When GaNSc3 (space group #221) is calculated with r2SCAN, the E_form is -1.3 eV/atom.

We ran r2SCAN on 2H-CuGaO2 and found that its E_form is -1.5 eV/atom.

We ran r2SCAN on AsBr3Mg3 (space group #6) and found that its E_form is -1.4 eV/atom.

We ran PET-OMat-S (machine-learned potential) on ordered Mg0.4Cd0.4Zn0.2Te (space group #160) and found that its E_form is -0.6 eV/atom.

When GeSi4Sn (space group #156) is calculated with r²SCAN+rVV10, the E_form is 0.1 eV/atom.

When ordered BaSr0.5Ca3.5Mg (space group #107) is calculated with HSE06, the E_form is 0.0 eV/atom.

When LaLiTe2 (space group #166) is calculated with r2SCAN, the E_form is -1.6 eV/atom.

We ran LAK on Cu4W (space group #139) (remark: doubtful: it includes the strain energy of another functional's geometry) and found that its E_form is 0.2 eV/atom.

We ran r²SCAN+rVV10 on ordered CaGe2As0.5P1.5 (space group #6) and found that its E_form is -0.5 eV/atom.

We ran PBEsol on Mo4Ni3 (space group P6/mmm) and found that its E_form is 0.0 eV/atom.

We ran vdW-DF2 on Ag4CaPd (space group #216) and found that its E_form is -0.3 eV/atom.

We ran RPA@r²SCAN on Cu4Ni (space group #87) and found that its E_form is 0.0 eV/atom.